## MgPd6Pt5 [Cmmm]
r²SCAN results
colour CIELAB (L*): 88
colour CIELAB (a*): 1
colour CIELAB (b*): 6
colour CIELAB (C*): 6

## NiMoTi3 [Cmcm, orthorhombic]
r²SCAN results
colour CIELAB (L*): 82
colour CIELAB (a*): 2
colour CIELAB (b*): 1
colour CIELAB (C*): 2

## V2NbB [Cmcm, orthorhombic]
r²SCAN results
colour CIELAB (L*): 78
colour CIELAB (a*): 0.00
colour CIELAB (b*): 2
colour CIELAB (C*): 2

## AgRhSrGe [P4/nmm, tetragonal]
r²SCAN results
colour CIELAB (L*): 75
colour CIELAB (a*): 3
colour CIELAB (b*): 7
colour CIELAB (C*): 8

## Zn4AgPd [F-43m, cubic]
r²SCAN results
colour CIELAB (L*): 81
colour CIELAB (a*): -5
colour CIELAB (b*): -2
colour CIELAB (C*): 5

## Pd5AgTe [P4/mmm]
r²SCAN results
colour CIELAB (L*): 82
colour CIELAB (a*): 1
colour CIELAB (b*): 2
colour CIELAB (C*): 2

## Y2TiNi3Ge4 [P-4m2]
r²SCAN results
colour CIELAB (L*): 74
colour CIELAB (a*): 5
colour CIELAB (b*): 2
colour CIELAB (C*): 5

## Pt2Ca2Sr3 [C2/m, monoclinic]
r²SCAN results
colour CIELAB (L*): 82
colour CIELAB (a*): -4
colour CIELAB (b*): 21
colour CIELAB (C*): 22